Within DD-PBE0 on HSE06 geometries, substitutional beryllium (BeC) in cubic diamond (C) (charge 0, spin 1, about Cs symmetry, nucleus: C with 3 C at 1.49 to 1.52 Å and 1 Be at 1.64 Å, 2.74 Å from the atom with the most spin) is found to have an isotropic ¹³C hyperfine coupling a of 16.2 MHz, an axial ¹³C hyperfine coupling b (A∥ = a + 2b) of 9.37 MHz and a net spin on the atom (in its Voronoi cell) of 0.149 electrons. Be on Si's site in 4H-SiC [P63mc] (4H polytype, charge 0, spin 1, on the hexagonal site of Si, about Cs symmetry, nucleus: C with 3 Si at 1.87 Å and 1 Be at 2.07 Å, with the most spin, mean of 2 alike) was studied in HSE06, where its isotropic ¹³C hyperfine coupling a equals 27.4 MHz, its axial ¹³C hyperfine coupling b (A∥ = a + 2b) equals 19.9 MHz, its net spin on the atom (in its Voronoi cell) equals 0.438 electrons, its net s spin on the atom (in its PAW sphere) equals 0.015 electrons and its net p spin on the atom (in its PAW sphere) equals 0.239 electrons.